Relaxed structures from a DFT study of a C dangling bond (backed by three Si, a C adatom over a second-layer C) near the interface of SiO2 on the polar faces of 4H-SiC

They can include metastable forms and reference structures, such as a clean host or a free molecule. Learned potentials proposed many of the starting structures, and made any amorphous part.

A reaction's end (C91FH8O63Si120, net moment 1 μB), relaxed in r2SCAN:
283
Lattice="11.0972 0 0 -0.4268 11.089 0 -0.8096 0.6209 25.9901" pbc="T T T"
C 4.057 4.634 0.5
C 4.925 1.634 0.646
C 3.167 7.624 0.619
C 7.956 1.04 0.731
C 0.968 5.3 0.722
C 6.154 6.862 0.694
C 8.272 9.024 0.698
C 10.844 0.112 0.755
C 1.881 2.383 0.753
C 10.009 3.05 0.778
C 7.029 3.889 0.771
C 9.18 6.065 0.81
C 0.178 8.288 0.795
C 5.298 9.815 0.78
C 2.312 10.56 0.751
Si 3.62 2.899 1.23
Si 2.75 5.853 1.164
Si 6.591 2.175 1.341
Si 5.734 5.129 1.287
Si 7.85 7.319 1.346
Si 4.873 8.084 1.326
Si 1.891 8.817 1.334
Si 7.029 10.32 1.264
Si 1.454 0.661 1.37
Si 0.6 3.579 1.377
Si 8.734 4.316 1.385
Si -0.229 6.584 1.428
Si 9.978 9.499 1.37
Si 4.028 11.042 1.356
Si 9.628 1.365 1.488
C 2.748 5.843 3.121
C 6.592 2.153 3.23
C 3.616 2.9 3.158
C 5.727 5.112 3.189
C 7.873 7.318 3.229
C 4.876 8.071 3.211
C 1.902 8.805 3.223
C 7.032 10.313 3.187
C 4.032 11.037 3.235
C 1.464 0.67 3.252
C 9.599 1.39 3.324
C 0.615 3.61 3.257
C 8.733 4.356 3.259
C -0.225 6.572 3.282
C 9.997 9.522 3.252
Si 3.182 1.179 3.847
Si 5.308 3.388 3.837
Si 2.336 4.126 3.817
Si 4.447 6.34 3.818
Si 1.493 7.073 3.845
Si 6.59 8.571 3.831
Si 6.169 0.432 3.855
Si 0.207 1.897 3.915
Si 8.296 2.634 3.888
Si 10.442 4.845 3.889
Si 7.436 5.595 3.851
Si 9.579 7.805 3.882
Si 3.604 9.308 3.856
Si 0.617 10.027 3.87
Si 8.725 10.754 3.893
C 6.17 0.424 5.749
C 3.183 1.175 5.749
C 5.312 3.383 5.739
C 2.337 4.126 5.732
C 7.442 5.598 5.745
C 4.454 6.343 5.725
C 1.489 7.075 5.742
C 6.592 8.568 5.732
C 0.199 1.9 5.792
C 8.297 2.636 5.771
C 10.44 4.851 5.771
C 9.584 7.81 5.765
C 3.607 9.307 5.751
C 0.622 10.032 5.763
C 8.726 10.763 5.777
Si 1.482 0.67 6.394
Si 9.58 1.405 6.393
Si 6.586 2.145 6.38
Si 3.612 2.893 6.377
Si 0.633 3.63 6.387
Si 8.726 4.365 6.379
Si 5.731 5.111 6.362
Si 2.759 5.846 6.373
Si -0.221 6.581 6.373
Si 7.868 7.329 6.364
Si 4.884 8.07 6.361
Si 1.906 8.801 6.38
Si 10.013 9.536 6.39
Si 7.015 10.284 6.387
Si 4.037 11.031 6.382
C 7.869 7.336 8.244
C 1.483 0.673 8.281
C 9.581 1.409 8.273
C 6.586 2.142 8.269
C 3.615 2.887 8.274
C 0.634 3.63 8.274
C 8.73 4.365 8.259
C 5.731 5.112 8.251
C 2.756 5.847 8.268
C -0.221 6.584 8.255
C 4.886 8.072 8.253
C 1.907 8.801 8.27
C 10.017 9.543 8.271
C 7.016 10.291 8.275
C 4.039 11.03 8.279
Si 7.876 0.927 8.917
Si 4.889 1.661 8.939
Si 1.913 2.402 8.916
Si 10.022 3.13 8.892
Si 7.008 3.869 8.868
Si 4.026 4.611 8.902
Si 1.052 5.353 8.909
Si 9.159 6.106 8.857
Si 6.161 6.842 8.877
Si 3.189 7.571 8.904
Si 0.198 8.305 8.897
Si 8.301 9.061 8.887
Si 5.312 9.792 8.911
Si 2.337 10.527 8.906
Si -0.657 11.272 8.901
C 7.001 3.868 10.738
C 9.153 6.113 10.724
C 7.885 0.934 10.823
C 1.918 2.405 10.815
C 10.023 3.131 10.783
C 4.02 4.611 10.797
C 1.05 5.348 10.815
C 6.159 6.846 10.765
C 3.194 7.572 10.808
C 0.196 8.297 10.789
C 8.303 9.073 10.771
C 5.316 9.794 10.814
C 2.339 10.525 10.791
C -0.653 11.279 10.787
C 4.894 1.661 10.874
Si 8.71 4.384 11.289
Si 1.488 0.672 11.4
Si 0.626 3.619 11.448
Si 5.739 5.11 11.358
Si 2.759 5.851 11.442
Si -0.253 6.563 11.41
Si 7.873 7.34 11.355
Si 1.903 8.803 11.412
Si 10.02 9.549 11.389
Si 7.024 10.295 11.432
Si 9.599 1.417 11.451
Si 6.623 2.172 11.474
Si 3.608 2.906 11.495
Si 4.899 8.073 11.451
Si 4.031 11.004 11.475
C 8.681 4.409 13.087
C 5.731 5.11 13.206
C 7.879 7.364 13.218
C 1.506 0.662 13.252
C 2.766 5.867 13.347
C -0.274 6.528 13.318
C 1.89 8.797 13.284
C 10.03 9.547 13.26
C 7.025 10.307 13.321
C 9.627 1.416 13.393
C 6.658 2.185 13.419
C 0.616 3.599 13.364
C 4.911 8.072 13.391
C 4.035 10.986 13.394
C 3.609 2.922 13.466
Si 7.444 5.63 13.763
Si 9.586 7.811 13.838
Si 10.315 4.761 13.887
Si 4.513 6.323 13.907
Si 1.426 7.085 13.901
Si 6.646 8.572 13.947
Si 0.633 10.035 13.879
Si 8.747 10.762 13.923
Si 6.176 0.441 13.973
Si 3.185 1.144 13.961
Si 0.264 1.848 13.979
Si 8.449 2.789 13.966
Si 5.375 3.435 13.958
Si 2.269 4.192 14.031
Si 3.561 9.228 14.03
H 1.278 7.167 15.348
C 9.397 3.925 15.388
O 4.76 6.182 15.534
O 9.505 7.921 15.467
O 0.702 10.176 15.526
O 6.053 0.433 15.587
O 2.989 1 15.592
O 0.464 1.603 15.624
O 5.582 3.671 15.581
O 1.982 4.485 15.642
O 6.968 8.581 15.58
O 3.342 8.946 15.649
O 8.745 10.506 15.557
H 8.608 4.607 15.742
Si 8.469 8.997 16.126
Si 1.558 0.514 16.211
F 10.099 3.514 16.493
Si 5.203 4.951 16.506
Si 2.406 5.13 17.081
O 2.452 6.747 17.083
Si 3.086 8.243 17.108
Si 6.227 0.736 17.151
O 7.465 1.759 17.317
H 10.44 1.724 17.353
O 3.889 4.555 17.366
O 6.263 5.328 17.661
O 8.742 8.924 17.691
O 4.893 1.439 17.762
O 4.544 8.175 17.791
O 1.228 11.492 17.816
O 6.093 10.387 17.852
O 9.98 1.417 18.142
O 2.094 9.099 18.063
O 1.517 4.594 18.32
Si 8.563 2.105 18.458
O 8.635 3.72 18.633
Si 5.582 9.064 18.64
O 8.925 6.444 18.703
Si 8.385 7.959 18.936
Si 1.48 10.319 18.937
Si 4.551 2.221 19.147
O 6.774 8.061 19.063
O 2.985 2.605 19.265
Si 5.853 5.061 19.252
O 5.48 3.497 19.39
Si 8.655 5.063 19.529
Si 1.88 3.712 19.644
O 0.065 10.011 19.643
H 4.776 5.935 19.709
O 8.038 1.393 19.819
O 4.858 9.577 19.975
O 0.511 3.024 20.172
O 7.176 5.273 20.164
O 2.504 10.669 20.164
O 4.947 1.187 20.318
O 9.065 8.558 20.26
O 9.761 4.873 20.687
Si 4.054 10.777 20.674
Si 10.088 9.679 20.804
O 2.434 4.646 20.879
Si 8.639 1.135 21.29
Si -0.533 3.596 21.287
O 9.228 10.958 21.301
O 9.517 2.446 21.694
O 1.044 6.687 21.75
O -0.228 9.024 22.067
Si 1.643 5.236 22.174
O 4.512 10.663 22.227
O 7.353 0.916 22.267
O 0.404 4.2 22.491
Si 0.193 7.635 22.751
Si 5.608 11.509 23.087
O 9.962 6.8 23.202
O 2.521 5.502 23.509
O 5.205 1.556 23.848
O 1.144 7.915 24.039
O 8.829 4.461 24.094
O 4.111 3.699 24.224
O 9.763 2.035 24.309
O 5.073 5.99 24.306
O 3.936 8.187 24.264
O 6.681 8.237 24.275
O 2.383 10.119 24.329
O 8.694 10.381 24.328
O 6.133 10.632 24.327
O -0.01 11.232 24.329
O 2.606 1.59 24.367
Si 9.587 5.878 24.467
Si 3.673 5.174 24.603
Si 4.062 2.205 24.754
Si 5.319 7.512 24.815
Si 2.44 8.563 24.759
Si 7.309 9.664 24.836
Si 1.491 11.319 24.899
Si 9.624 11.627 24.88
Si 8.794 3.122 25.04
O 7.444 2.136 25.321
O -0.096 5.663 25.282
O 8.546 6.763 25.352
H 0.99 3.017 25.648
H 6.252 4.498 25.666
H -0.651 8.862 25.69
H 4.456 10.447 25.678

A reaction's end (C91FH8O63Si120, net moment 1 μB), relaxed in r2SCAN:
283
Lattice="11.0972 0 0 -0.4268 11.089 0 -0.8096 0.6209 25.9901" pbc="T T T"
C 4.061 4.635 0.503
C 4.931 1.634 0.64
C 3.169 7.625 0.62
C 7.96 1.041 0.729
C 0.97 5.301 0.721
C 6.157 6.863 0.694
C 8.274 9.028 0.694
C 10.85 0.111 0.756
C 1.885 2.382 0.752
C 10.012 3.051 0.778
C 7.032 3.89 0.771
C 9.182 6.067 0.807
C 0.182 8.289 0.796
C 5.302 9.816 0.775
C 2.316 10.56 0.75
Si 3.625 2.898 1.227
Si 2.753 5.853 1.164
Si 6.595 2.175 1.34
Si 5.737 5.13 1.288
Si 7.852 7.321 1.344
Si 4.876 8.085 1.325
Si 1.894 8.818 1.334
Si 7.032 10.321 1.262
Si 1.458 0.661 1.371
Si 0.604 3.579 1.375
Si 8.737 4.317 1.382
Si -0.226 6.585 1.427
Si 9.982 9.499 1.369
Si 4.032 11.042 1.353
Si 9.632 1.365 1.486
C 2.749 5.843 3.12
C 6.593 2.151 3.229
C 3.619 2.898 3.157
C 5.728 5.111 3.19
C 7.874 7.319 3.228
C 4.877 8.071 3.211
C 1.904 8.805 3.225
C 7.033 10.311 3.185
C 4.034 11.035 3.234
C 1.467 0.668 3.253
C 9.601 1.388 3.323
C 0.617 3.609 3.256
C 8.734 4.356 3.256
C -0.223 6.571 3.282
C 9.998 9.521 3.252
Si 3.183 1.178 3.849
Si 5.308 3.386 3.836
Si 2.339 4.125 3.815
Si 7.437 5.594 3.849
Si 4.447 6.34 3.818
Si 1.495 7.071 3.845
Si 6.59 8.57 3.83
Si 6.17 0.429 3.854
Si 0.209 1.895 3.913
Si 8.297 2.632 3.884
Si 10.444 4.843 3.886
Si 9.58 7.804 3.882
Si 3.605 9.306 3.858
Si 0.617 10.026 3.872
Si 8.725 10.751 3.891
C 6.169 0.417 5.749
C 5.311 3.38 5.739
C 2.341 4.125 5.73
C 7.441 5.595 5.743
C 4.453 6.342 5.724
C 1.491 7.073 5.743
C 6.589 8.565 5.732
C 3.183 1.172 5.754
C 0.199 1.897 5.79
C 8.296 2.632 5.766
C 10.441 4.849 5.766
C 9.583 7.807 5.766
C 3.606 9.303 5.754
C 0.62 10.029 5.769
C 8.723 10.755 5.774
Si 1.48 0.668 6.398
Si 9.578 1.396 6.384
Si 6.584 2.138 6.375
Si 3.611 2.892 6.382
Si 0.637 3.628 6.379
Si 8.726 4.361 6.371
Si 5.728 5.11 6.358
Si 2.761 5.844 6.378
Si -0.218 6.578 6.37
Si 7.864 7.327 6.361
Si 4.883 8.066 6.367
Si 1.906 8.798 6.385
Si 10.009 9.532 6.395
Si 7.014 10.278 6.391
Si 4.035 11.026 6.385
C 5.726 5.112 8.245
C -0.216 6.583 8.249
C 7.861 7.333 8.24
C 1.478 0.671 8.289
C 9.576 1.395 8.259
C 6.58 2.13 8.261
C 3.612 2.887 8.282
C 0.641 3.629 8.26
C 8.729 4.359 8.251
C 2.757 5.843 8.278
C 4.885 8.065 8.264
C 1.905 8.798 8.277
C 10.01 9.537 8.28
C 7.013 10.281 8.285
C 4.033 11.022 8.283
Si 6.993 3.86 8.843
Si 9.16 6.114 8.833
Si 7.872 0.919 8.916
Si 4.881 1.653 8.937
Si 1.908 2.402 8.923
Si 10.036 3.11 8.857
Si 4.031 4.609 8.917
Si 1.052 5.348 8.912
Si 6.162 6.833 8.89
Si 3.187 7.567 8.916
Si 0.196 8.303 8.901
Si 8.295 9.048 8.903
Si 5.307 9.785 8.921
Si 2.33 10.524 8.915
Si -0.665 11.268 8.908
C 10.046 3.101 10.726
C 6.986 3.851 10.701
C 9.158 6.118 10.689
C 7.876 0.924 10.828
C 1.906 2.41 10.83
C 4.034 4.61 10.824
C 1.05 5.346 10.823
C 6.163 6.832 10.788
C 3.19 7.569 10.823
C 0.191 8.299 10.792
C 8.294 9.048 10.799
C 5.307 9.785 10.826
C 2.325 10.526 10.804
C -0.67 11.276 10.8
C 4.878 1.65 10.866
Si 8.729 4.358 11.125
Si 1.47 0.676 11.414
Si 5.764 5.095 11.394
Si -0.257 6.567 11.403
Si 7.877 7.305 11.394
Si 1.894 8.801 11.425
Si 10.011 9.545 11.403
Si 7.017 10.281 11.445
Si 9.585 1.424 11.456
Si 6.601 2.162 11.455
Si 3.6 2.9 11.502
Si 0.607 3.624 11.461
Si 2.763 5.846 11.462
Si 4.897 8.062 11.469
Si 4.019 10.998 11.482
C 8.735 4.338 12.868
C 1.474 0.679 13.271
C 5.804 5.081 13.274
C -0.286 6.541 13.306
C 7.894 7.278 13.292
C 1.874 8.798 13.298
C 10.014 9.559 13.272
C 7.017 10.281 13.333
C 9.585 1.448 13.435
C 6.611 2.172 13.389
C 0.573 3.626 13.417
C 2.781 5.859 13.367
C 4.914 8.056 13.412
C 4.015 10.978 13.405
C 3.585 2.917 13.459
Si 10.231 4.804 13.846
Si 7.604 5.462 13.8
Si 8.342 2.843 13.886
Si 4.547 6.302 13.938
Si 1.422 7.076 13.912
Si 9.591 7.82 13.863
Si 0.615 10.046 13.896
Si 8.726 10.775 13.939
Si 6.161 0.423 13.974
Si 3.162 1.146 13.968
Si 0.226 1.875 14.003
Si 5.342 3.413 13.976
Si 6.653 8.533 13.975
Si 3.55 9.215 14.043
Si 2.261 4.191 14.055
C 8.706 4.397 15.085
H 1.261 7.152 15.356
O 9.521 7.964 15.489
O 0.667 10.217 15.542
O 6.051 0.427 15.589
O 2.959 1.026 15.599
O 5.494 3.627 15.605
O 4.797 6.167 15.564
O 6.975 8.576 15.608
O 8.724 10.531 15.572
O 0.433 1.664 15.661
O 2.055 4.442 15.67
O 3.319 8.936 15.659
Si 8.473 9.022 16.147
Si 1.533 0.549 16.233
H 9.874 5.107 16.427
Si 5.18 4.918 16.541
F -0.386 5.507 16.629
H 10.41 1.784 17.102
Si 2.384 5.12 17.118
O 2.428 6.739 17.099
Si 3.067 8.232 17.12
Si 6.213 0.744 17.153
O 7.441 1.777 17.313
O 3.881 4.586 17.44
O 4.876 1.456 17.745
O 6.278 5.283 17.664
O 8.739 8.977 17.713
O 4.533 8.165 17.788
O 1.228 11.508 17.832
O 10.011 1.537 17.948
O 6.06 10.401 17.876
O 2.088 9.105 18.072
Si 8.602 2.171 18.37
O 1.526 4.556 18.365
O 8.726 3.793 18.484
Si 5.563 9.056 18.642
O 8.941 6.5 18.71
Si 8.381 8 18.949
Si 1.478 10.327 18.945
O 6.769 8.064 19.053
Si 4.569 2.205 19.155
O 3.008 2.58 19.321
Si 5.893 5.031 19.26
O 5.504 3.472 19.416
Si 8.712 5.082 19.469
O 0.06 10.024 19.648
Si 1.899 3.686 19.686
H 4.845 5.921 19.747
O 8.159 1.479 19.77
O 4.833 9.529 19.99
O 7.242 5.216 20.139
O 0.544 2.977 20.228
O 2.503 10.674 20.174
O 4.998 1.14 20.285
O 9.033 8.61 20.282
O 9.82 4.867 20.62
Si 4.058 10.755 20.674
Si 10.086 9.708 20.816
O 2.443 4.642 20.909
Si 8.664 1.184 21.271
Si -0.514 3.606 21.297
O 9.254 11.008 21.307
O 9.511 2.492 21.736
O 1.056 6.708 21.755
O -0.234 9.038 22.072
O 7.346 0.937 22.204
Si 1.647 5.256 22.186
O 4.517 10.664 22.228
O 0.397 4.236 22.506
Si 0.192 7.648 22.752
Si 5.621 11.526 23.062
O 9.963 6.804 23.197
O 2.521 5.524 23.524
O 5.219 1.574 23.827
O 1.135 7.928 24.046
O 8.83 4.466 24.096
O 4.103 3.704 24.219
O 9.767 2.036 24.315
O 5.08 5.99 24.31
O 3.934 8.182 24.264
O 6.676 8.249 24.274
O 2.391 10.12 24.331
O 8.709 10.377 24.328
O 6.162 10.659 24.303
O -0.001 11.238 24.327
O 2.619 1.587 24.362
Si 9.59 5.883 24.464
Si 3.677 5.18 24.608
Si 4.073 2.208 24.744
Si 5.32 7.515 24.815
Si 2.44 8.563 24.76
Si 7.315 9.673 24.83
Si 1.499 11.321 24.897
Si 9.632 11.628 24.88
Si 8.798 3.126 25.039
O 7.445 2.144 25.32
O -0.094 5.667 25.28
O 8.55 6.77 25.349
H 0.994 3.015 25.647
H 6.253 4.499 25.667
H -0.647 8.862 25.69
H 4.461 10.447 25.673

A reaction's end (C91FH8O63Si120, net moment 1 μB), relaxed in r2SCAN:
283
Lattice="11.0972 0 0 -0.4268 11.089 0 -0.8096 0.6209 25.9901" pbc="T T T"
C 4.062 4.636 0.497
C 4.934 1.634 0.638
C 3.171 7.625 0.618
C 7.962 1.042 0.728
C 0.973 5.302 0.721
C 6.159 6.863 0.693
C 8.276 9.028 0.694
C 10.851 0.111 0.757
C 1.887 2.383 0.751
C 10.014 3.053 0.778
C 7.034 3.891 0.77
C 9.184 6.067 0.808
C 0.183 8.289 0.795
C 5.304 9.816 0.775
C 2.318 10.561 0.75
Si 3.627 2.899 1.226
Si 2.755 5.854 1.164
Si 6.597 2.176 1.34
Si 5.739 5.131 1.288
Si 7.854 7.322 1.345
Si 4.878 8.085 1.325
Si 1.896 8.818 1.334
Si 7.034 10.322 1.264
Si 1.46 0.662 1.371
Si 0.606 3.58 1.376
Si 8.738 4.319 1.385
Si -0.224 6.586 1.429
Si 9.983 9.499 1.37
Si 4.035 11.043 1.354
Si 9.634 1.365 1.487
C 2.753 5.844 3.12
C 6.596 2.153 3.228
C 3.622 2.9 3.155
C 5.73 5.113 3.189
C 7.877 7.32 3.228
C 4.88 8.072 3.21
C 1.907 8.806 3.223
C 7.036 10.313 3.185
C 4.037 11.037 3.233
C 1.47 0.67 3.251
C 9.603 1.39 3.323
C 0.62 3.611 3.255
C 8.737 4.358 3.257
C -0.22 6.573 3.282
C 10.001 9.522 3.252
Si 3.187 1.18 3.848
Si 5.312 3.389 3.837
Si 2.341 4.127 3.815
Si 4.451 6.341 3.819
Si 1.498 7.073 3.846
Si 6.594 8.572 3.832
Si 6.173 0.432 3.854
Si 0.212 1.897 3.913
Si 8.3 2.635 3.885
Si 10.446 4.845 3.887
Si 7.44 5.595 3.851
Si 9.583 7.805 3.883
Si 3.609 9.307 3.857
Si 0.621 10.027 3.871
Si 8.728 10.753 3.892
C 6.173 0.422 5.749
C 5.315 3.384 5.739
C 2.343 4.127 5.729
C 7.444 5.597 5.744
C 4.457 6.343 5.726
C 1.494 7.074 5.743
C 6.594 8.567 5.733
C 3.187 1.175 5.75
C 0.203 1.9 5.788
C 8.299 2.636 5.767
C 10.444 4.851 5.767
C 9.586 7.809 5.766
C 3.611 9.305 5.751
C 0.625 10.032 5.765
C 8.727 10.76 5.774
Si 1.485 0.671 6.394
Si 9.582 1.402 6.386
Si 6.589 2.144 6.378
Si 3.614 2.896 6.38
Si 0.64 3.631 6.382
Si 8.73 4.364 6.376
Si 5.734 5.111 6.364
Si 2.764 5.846 6.379
Si -0.216 6.579 6.373
Si 7.869 7.328 6.365
Si 4.888 8.068 6.367
Si 1.911 8.8 6.382
Si 10.013 9.535 6.391
Si 7.018 10.282 6.39
Si 4.04 11.028 6.382
C 7.868 7.333 8.245
C 1.484 0.676 8.281
C 9.581 1.404 8.261
C 6.586 2.139 8.265
C 3.615 2.89 8.278
C 0.643 3.633 8.263
C 8.734 4.363 8.254
C 5.734 5.112 8.253
C 2.761 5.846 8.277
C -0.214 6.584 8.252
C 4.89 8.067 8.264
C 1.911 8.801 8.272
C 10.014 9.541 8.272
C 7.016 10.286 8.281
C 4.038 11.024 8.278
Si 9.164 6.109 8.848
Si 7.877 0.925 8.912
Si 4.884 1.656 8.931
Si 1.911 2.407 8.921
Si 10.036 3.123 8.87
Si 7.009 3.868 8.864
Si 4.036 4.612 8.916
Si 1.056 5.351 8.916
Si 6.166 6.835 8.894
Si 3.191 7.57 8.915
Si 0.201 8.306 8.896
Si 8.3 9.053 8.896
Si 5.311 9.788 8.918
Si 2.334 10.528 8.908
Si -0.658 11.272 8.896
C 10.052 3.114 10.742
C 7.015 3.864 10.729
C 9.164 6.117 10.707
C 7.88 0.931 10.82
C 1.909 2.416 10.824
C 4.038 4.612 10.823
C 1.055 5.35 10.825
C 6.167 6.834 10.794
C 3.195 7.572 10.823
C 0.197 8.303 10.78
C 8.298 9.057 10.787
C 5.31 9.786 10.824
C 2.329 10.53 10.796
C -0.66 11.28 10.78
C 4.88 1.651 10.855
Si 8.768 4.372 11.23
Si 1.475 0.683 11.402
Si 9.598 1.424 11.433
Si 6.599 2.166 11.443
Si 5.766 5.095 11.398
Si -0.253 6.57 11.408
Si 7.885 7.317 11.387
Si 1.896 8.807 11.414
Si 10.019 9.552 11.382
Si 7.021 10.289 11.433
Si 3.604 2.9 11.489
Si 0.61 3.633 11.477
Si 2.764 5.849 11.461
Si 4.9 8.063 11.471
Si 4.021 10.999 11.475
C 8.599 4.297 12.953
C 10.017 9.57 13.245
C 1.474 0.682 13.26
C 5.758 5.089 13.287
C -0.278 6.569 13.284
C 7.897 7.307 13.28
C 1.879 8.809 13.286
C 7.017 10.294 13.319
C 9.603 1.429 13.39
C 6.57 2.139 13.381
C 3.596 2.909 13.446
C 0.599 3.625 13.41
C 2.77 5.865 13.374
C 4.914 8.058 13.424
C 4.007 10.971 13.403
Si 8.303 2.715 13.801
Si 7.522 5.532 13.753
Si 9.606 7.837 13.842
Si 1.417 7.098 13.902
Si 0.614 10.052 13.88
Si 8.735 10.772 13.921
Si 6.143 0.406 13.973
Si 3.158 1.144 13.959
Si 0.231 1.886 13.989
Si 5.334 3.404 13.971
Si 2.286 4.175 14.041
Si 4.519 6.309 13.954
Si 6.655 8.559 13.969
Si 3.544 9.216 14.038
Si -0.523 4.936 14.265
C 8.801 4.384 14.529
H 1.254 7.179 15.348
O 9.584 8.036 15.459
O 0.67 10.217 15.527
O 6.045 0.437 15.592
O 2.952 1.034 15.593
O 5.475 3.605 15.613
O 4.759 6.142 15.591
O 6.98 8.666 15.589
O 8.747 10.56 15.559
O 0.421 1.662 15.652
O 2.138 4.387 15.678
O 3.308 8.924 15.655
Si 8.495 9.041 16.13
Si 1.525 0.548 16.22
F 7.892 6.341 16.344
Si 5.125 4.876 16.546
H 7.359 5.893 17.005
H 10.383 1.786 17.074
Si 2.384 5.098 17.118
O 2.414 6.716 17.099
Si 3.048 8.219 17.11
Si 6.203 0.756 17.154
O 7.431 1.791 17.33
O 3.869 4.571 17.506
O 4.869 1.483 17.745
O 6.231 5.215 17.701
O 8.76 8.978 17.702
O 4.512 8.159 17.786
O 1.224 11.494 17.822
O 10.01 1.576 17.942
O 6.034 10.412 17.883
O 2.056 9.078 18.06
O 1.465 4.534 18.326
Si 8.597 2.183 18.383
O 8.696 3.808 18.526
Si 5.553 9.051 18.628
O 8.961 6.509 18.795
Si 8.383 8.017 18.942
Si 1.462 10.309 18.933
O 6.765 8.047 19
Si 4.531 2.192 19.166
O 2.968 2.57 19.308
Si 5.853 5.006 19.329
O 5.456 3.459 19.488
Si 8.7 5.085 19.527
O 0.043 10.021 19.64
Si 1.854 3.677 19.664
O 8.17 1.474 19.778
H 4.816 5.928 19.773
O 4.842 9.504 19.994
O 0.504 2.977 20.225
O 7.214 5.223 20.169
O 2.495 10.632 20.163
O 4.962 1.114 20.279
O 8.986 8.659 20.284
O 9.797 4.864 20.681
Si 4.046 10.722 20.673
Si 10.077 9.718 20.82
O 2.413 4.645 20.871
Si 8.659 1.18 21.284
Si -0.526 3.596 21.329
O 9.272 11.024 21.331
O 1.045 6.698 21.749
O 9.491 2.492 21.762
O -0.239 9.026 22.061
O 7.331 0.921 22.196
Si 1.647 5.249 22.176
O 4.508 10.644 22.226
O 0.413 4.216 22.518
Si 0.191 7.643 22.75
Si 5.61 11.512 23.061
O 9.962 6.802 23.198
O 2.54 5.519 23.499
O 5.209 1.564 23.819
O 1.143 7.925 24.036
O 8.835 4.464 24.095
O 4.11 3.701 24.216
O 9.773 2.037 24.32
O 5.086 5.99 24.305
O 3.937 8.181 24.262
O 6.679 8.248 24.272
O 2.391 10.12 24.329
O 8.706 10.381 24.326
O 6.157 10.653 24.303
O -0.001 11.234 24.327
O 2.616 1.588 24.362
Si 9.591 5.882 24.468
Si 3.683 5.179 24.602
Si 4.072 2.205 24.744
Si 5.323 7.514 24.815
Si 2.442 8.563 24.759
Si 7.316 9.673 24.831
Si 1.499 11.321 24.898
Si 9.634 11.627 24.883
Si 8.799 3.126 25.042
O 7.445 2.144 25.318
O -0.091 5.671 25.279
O 8.548 6.767 25.349
H 0.995 3.016 25.646
H 6.258 4.501 25.666
H -0.647 8.863 25.69
H 4.463 10.448 25.673
